## baddeleyite-type hafnium(IV) oxide, S$_\text{O}$-Zr$_\text{Hf}$ pair, charge +1, spin 1/2, on the O site with 3 Hf at a mean 2.08 Å, about C1 symmetry, nucleus: Zr with 6 O at 2.04 to 2.23 Å and 1 S at 2.89 Å, part of the defect, 2.89 Å from the atom with the most spin
PBEsol on HSE06 geometries results
remark: this charge is never the stable one
⁹¹Zr nuclear quadrupole coupling constant (NQCC): -48.2 MHz
Voronoi spin population of the atom: 0.026 electrons

## monoclinic ZrO2 (P21/c), N on O's site next to N on O's site, charge +3, spin 1/2, on the O site with 3 Zr at a mean 2.09 Å and the O site with 3 Zr at a mean 2.09 Å, about C1 symmetry, nucleus: Zr with 5 O at 2.01 to 2.13 Å and 2 N at 2.30 to 2.36 Å, 2.3 Å from the atom with the most spin
r2SCAN on HSE06 geometries results
⁹¹Zr nuclear quadrupole coupling constant (NQCC): 53.3 MHz
Voronoi spin population of the atom: 0.081 electrons

## quartz (silicon(IV) oxide) (P3$_2$21), Zr$_\text{Si}$-Cu$_\text{i}$ pair, charge +2, spin 1/2, about C1 symmetry, nucleus: Zr with 4 O at 1.88 to 2.06 Å, part of the defect, 3.0 Å from the atom with the most spin
DD-PBE0 on HSE06 geometries results
remark: not checked against measurements
⁹¹Zr nuclear quadrupole coupling constant (NQCC): -81.6 MHz

## HfZrO4 (Pc), Al on Zr's site next to Y on Hf's site, polar orthorhombic phase, Hf and Zr in alternate (001) planes, charge -1, spin 1/2, about C1 symmetry, nucleus: Zr with 7 O at 2.02 to 2.40 Å, 2.4 Å from the atom with the most spin
hybrid DFT (HSE06) results
remark: this charge is never the stable one
⁹¹Zr nuclear quadrupole coupling constant (NQCC): -36.2 MHz
quadrupole asymmetry parameter: 0.78
Voronoi spin population of the atom: -0.011 electrons
spin-up minus spin-down s occupation in the atom's PAW sphere: -0.002 electrons
d contribution to the site's PAW-sphere spin magnetisation: -0.007 electrons

## alpha-aluminum(III) oxide, Mg$_\text{Al}$-Zr$_\text{Al}$ pair, charge +1, spin 1/2, about C1 symmetry, nucleus: Zr with 6 O at 1.98 to 2.18 Å, part of the defect, 4.33 Å from the atom with the most spin
r2SCAN on HSE06 geometries results
⁹¹Zr nuclear quadrupole coupling constant (NQCC): -36.5 MHz
Voronoi spin population of the atom: 0.000 electrons

## cubic yttrium sesquioxide, Ca$_\text{Y}$-Zr$_\text{Y}$ pair, charge -1, spin 1/2, on the Y site with 6 O at a mean 2.28 Å and the Y site with 6 O at a mean 2.28 Å, about C1 symmetry, nucleus: Zr with 6 O at 2.14 to 2.29 Å, part of the defect and with the most spin
PBEsol on HSE06 geometries results
remark: not checked against measurements
⁹¹Zr nuclear quadrupole coupling constant (NQCC): -25.8 MHz

## zirconium(IV) silicate (I4$_1$/amd), Al$_\text{Si}$-H$_\text{i}$ pair, charge +1, spin 1/2, about C1 symmetry, nucleus: Zr with 8 O at 2.06 to 2.32 Å, 2.23 Å from the atom with the most spin
r2SCAN on HSE06 geometries results
⁹¹Zr nuclear quadrupole coupling constant (NQCC): -20.6 MHz
Voronoi spin population of the atom: -0.012 electrons